Zn$_{4}$AuZr [P6/mmm], (10$\bar{1}$0) slab, top layer 2 Zn, then ZrAu; r2SCAN; surface energy: 1.42 J/m²